Computed values

According to r2SCAN, TiRuGe2O8 in Imm2 (remark: doubtful: it includes the strain energy of another functional's geometry) has an energy of mixing from TiRu3O8 and TiGe3O8 in the Immm structure of -4.185 meV/atom.